First-principles data

## VTiO4 in Cmmm, No. 65
PBE results
density of states within about 0.2 eV of the Fermi level: 0.459 states/eV per atom
spin polarisation near the Fermi level: 99.82 %
largest spin moment on one atom: 1.062 μB

## MgSn3O4 in I4mm
LDA results
mean electron effective mass: 0.31 m_e

## NbW2S4Se2 in Cm, No. 8, 2D slab, 1L
r2SCAN+rVV10+SOC results
density of states within about 0.2 eV of the Fermi level: 0.318 states/eV per atom

## Cr2Tl in I4/mmm, No. 139, (100)-oriented surface, slab thickness = 4.5 Å
PBE results
remark: doubtful: it includes the strain energy of another functional's geometry
surface energy: 1.19 J/m2